At the HSE06 level, orthorhombic YAcCr2O8 in F222, No. 22 shows a magnitude of the largest Cr magnetic moment within atomic spheres of 0.79 μB. At the r2SCAN level, monoclinic Sr8PtAu2 in C2/m, No. 12 shows a ΔEf of -0.5 eV atom⁻¹. According to r2SCAN, cubic Y12InGa6 in Im-3, No. 204 has a principal component of the electric field gradient at the yttrium site of 3.38 ×10²¹ V/m², an EFG asymmetry parameter η at the Y site of 0.12, a principal component of the electric field gradient at the indium site of 0.00 ×10²¹ V/m², a principal component of the electric field gradient at the gallium site of 2.90 ×10²¹ V/m², an EFG asymmetry parameter η at the Ga site of 0.52 and a magnitude of CQ(Ga) of 12.0 MHz. According to r2SCAN+U, orthorhombic Bi3CoO6 in Cmc21, No. 36 has a splitting between the top valence band and the next same-spin band of 0.00 eV.